Calculated properties

Crystal  System  Functional  Remark  Result
amorphous MoO3 with 4.1 OH per nm² (a model of molybdenum's native oxide)  bis(ethylcyclopentadienyl)ruthenium adsorbed on a full inhibitor layer of 3-hexyne (bound by hexyne + H* → C6H11*; 2.7 per nm²), 1.46 nm² cell, gas at 10 Pa  transition-state theory on HSE06-D3(BJ)//r2SCAN+rVV10  not checked against measurements; one patch of a glass that a learned potential made; with estimated vibrations  log10 of the equilibrium fractional coverage by the intact molecule at 250 °C, ignoring reactions -8.6
amorphous HfO2 with 6.7 OH per 100 Å² of surface  tetrakis(dimethylamido)hafnium adsorbed on a full inhibitor layer of (3-aminopropyl)triethoxysilane (bound by APTES + H* → SiC7H18NO2* + C2H6O; 1.7 per nm²), less one molecule per cell,, in-plane cell area 1.19 nm², pressure of the gas 10 Pa  transition-state theory on rev-vdW-DF2//r2SCAN+rVV10  not checked against measurements; one patch of a glass that a learned potential made; the reference layer relaxed to a lower form; with estimated vibrations  log10 of the equilibrium fractional coverage by the intact molecule at 250 °C, ignoring reactions -6.9
(2×1) oxygen-covered Mo(110) surface (½ ML in threefold sites)  MoO2Cl2 adsorbed on a full inhibitor layer of butanethiol (bound by BuSH → C4H9S* + ½ H2; 5.0 per nm²), less one molecule per cell,, in-plane cell area 1.82 nm², pressure of the gas 10 Pa  transition-state theory on rev-vdW-DF2//r2SCAN+rVV10  not checked against measurements; the reference layer relaxed to a lower form; with estimated vibrations  log10 of the equilibrium fractional coverage by the intact molecule at 400 °C, ignoring reactions -9.2
bare W(110)  H2 adsorbed on a full inhibitor layer of N,N-dimethylaniline (bound by PhNMe2 → C8H10N* + ½ H2; 2.0 per nm²), 1.48 nm² cell, gas at 10 Pa  transition-state theory on optB88-vdW//r2SCAN+rVV10  r2SCAN+rVV10 missed its lab check on layers' densities and losses  log10 of the equilibrium fractional coverage by the intact molecule at 250 °C, ignoring reactions -7.6
clean ruthenium (0001) surface  HfCl4 adsorbed on a full inhibitor layer of 1,3-diisopropylimidazol-2-ylidene (bound by IiPr → C9H15N2* + ½ H2; 1.9 per nm²), less one molecule per cell,, in-plane cell area 1.57 nm², pressure of the gas 10 Pa  transition-state theory on r2SCAN+rVV10  not checked against measurements; with estimated vibrations  log10 of the equilibrium fractional coverage by the intact molecule at 250 °C, ignoring reactions 0.0
clean copper (111) surface  (cyclopentadienyl)tris(dimethylamido)hafnium adsorbed on a full inhibitor layer of isopropanol (bound by iPrOH → C3H7O* + ½ H2; 3.4 per nm²), less one molecule per cell,, in-plane cell area 1.48 nm², pressure of the gas 10 Pa  transition-state theory on r2SCAN+rVV10  not checked against measurements; with estimated vibrations  log10 of the equilibrium fractional coverage by the intact molecule at 250 °C, ignoring reactions -5.5
amorphous SiO2 with 4.1 OH per nm²  HfCl4 adsorbed on a full inhibitor layer of octylphosphonic acid (bound by OctPO3H2 + OH* → PC8H18O3* + H2O; 4.1 per nm²), less one molecule per cell,, 1.45 nm² cell, gas at 10 Pa  transition-state theory on optB88-vdW//r2SCAN+rVV10  not checked against measurements; it binds more strongly between the inhibitors; one patch of a glass that a learned potential made; rates may be too high at low temperature; the reference layer relaxed to a lower form; the slab has a lower form; with estimated vibrations  log10 of the equilibrium fractional coverage by the intact molecule at 250 °C, ignoring reactions -6.1
clean rhodium (111) surface  MoO2Cl2 adsorbed on a full inhibitor layer of (dimethylamino)trimethylsilane (bound by SiMe3(NMe2) → SiC5H14N* + ½ H2; 2.0 per nm²), in-plane cell area 0.99 nm², pressure of the gas 10 Pa  transition-state theory on optB88-vdW//r2SCAN+rVV10  not checked against measurements; its electronic state is in doubt; r2SCAN+rVV10's magnetism here may be an artefact; with estimated vibrations  log10 of the equilibrium fractional coverage by the intact molecule at 400 °C, ignoring reactions -1.0
bare TiN(100)  Mo(CO)6 adsorbed on a full inhibitor layer of 1,2,4-triazole (bound by triazole → C2H2N3* + ½ H2; 5.6 per nm²), less one molecule per cell,, 1.78 nm² cell, gas at 10 Pa  transition-state theory on r2SCAN+rVV10  not checked against measurements; with estimated vibrations  log10 of the equilibrium fractional coverage by the intact molecule at 250 °C, ignoring reactions -4.2
hydroxylated wurtzite ZnO(0001) (5.6 bridging OH/nm²)  bis(ethylcyclopentadienyl)ruthenium adsorbed on a full inhibitor layer of butanethiol (bound by BuSH + OH* → C4H9S* + H2O; 5.5 per nm²), less one molecule per cell,, in-plane cell area 1.44 nm², pressure of the gas 10 Pa  transition-state theory on optB88-vdW//r2SCAN+rVV10  not checked against measurements; the polar slab has an unscreened field; with estimated vibrations  log10 of the equilibrium fractional coverage by the intact molecule at 250 °C, ignoring reactions -7.7
hydroxylated rutile SnO2(110), with 4.7 terminal OH and 4.7 bridging OH per nm²  Mo(CO)6 adsorbed, 1.29 nm² cell, gas at 10 Pa  transition-state theory on HSE06-D3(BJ)//r2SCAN+rVV10  not checked against measurements; sensitive to the slab's thickness  log10 of the equilibrium fractional coverage by the intact molecule at 250 °C, ignoring reactions -8.6
amorphous Ta2O5 with 4.7 OH per nm², carrying the product of O-H* + MoOF4 → O-MoOF3* + HF  H2 adsorbed, in-plane cell area 1.27 nm², pressure of the gas 10 Pa  transition-state theory on r2SCAN+rVV10  not checked against measurements; one patch of a glass that a learned potential made; the precursor's own reaction is doubtful; the slab has a lower form  log10 of the equilibrium fractional coverage by the intact molecule at 250 °C, ignoring reactions -7.2
hydroxylated monoclinic ZrO2(-111), with 4.5 bridging OH per nm², carrying the product of Ru(dmbd)(CO)3 → Ru(dmbd)(CO)2* + CO  H2 adsorbed, 1.33 nm² cell, gas at 10 Pa  transition-state theory on HSE06-D3(BJ)//r2SCAN+rVV10  not checked against measurements  log10 of the equilibrium fractional coverage by the intact molecule at 250 °C, ignoring reactions -7.7
clean (110) surface of NiAl  tetrakis(dimethylamido)hafnium adsorbed on a full inhibitor layer of butanethiol (bound by BuSH → C4H9S* + ½ H2; 6.5 per nm²), less one molecule per cell,, in-plane cell area 0.92 nm², pressure of the gas 10 Pa  transition-state theory on r2SCAN+rVV10  not checked against measurements; the reference layer relaxed to a lower form; with estimated vibrations  log10 of the equilibrium fractional coverage by the intact molecule at 250 °C, ignoring reactions -7.9
Si(100)-2×1 fully covered by H–Si–Si–NH2 dimers with the same orientation along the row  MoCl5 adsorbed on a full inhibitor layer of butanethiol (bound by BuSH + NH2* → C4H9S* + NH3; 3.4 per nm²), in-plane cell area 1.18 nm², pressure of the gas 10 Pa  transition-state theory on optB88-vdW//r2SCAN+rVV10  not checked against measurements; with estimated vibrations  log10 of the equilibrium fractional coverage by the intact molecule at 400 °C, ignoring reactions -7.1
a-Si3N4 with 4.3 F/nm² and 4.3 NH/nm²  bis(ethylbenzene)molybdenum adsorbed, in-plane cell area 1.16 nm², pressure of the gas 10 Pa  transition-state theory on HSE06-D3(BJ)//r2SCAN+rVV10  not checked against measurements; a structure isn't fully relaxed; crowded by its periodic images; one patch of a glass that a learned potential made; the slab has a lower form  log10 of the equilibrium fractional coverage by the intact molecule at 250 °C, ignoring reactions -4.2
amorphous Al2O3 with 7.2 OH per nm², carrying the product of O-H* + Ru(acac)2(CO)2 → O-Ru(acac)(CO)2* + Hacac  H2 adsorbed, in-plane cell area 2.22 nm², pressure of the gas 10 Pa  transition-state theory on optB88-vdW//r2SCAN+rVV10  not checked against measurements; one patch of a glass that a learned potential made; the slab has a lower form  log10 of the equilibrium fractional coverage by the intact molecule at 250 °C, ignoring reactions -5.4
H-terminated 4H-SiC(0001) (one H per surface Si atom)  MoCl5 adsorbed, in-plane cell area 0.98 nm², pressure of the gas 10 Pa  transition-state theory on rev-vdW-DF2//r2SCAN+rVV10  not checked against measurements; on the hexagonally stacked one of this polytype's two terraces  log10 of the equilibrium fractional coverage by the intact molecule at 250 °C, ignoring reactions -10.1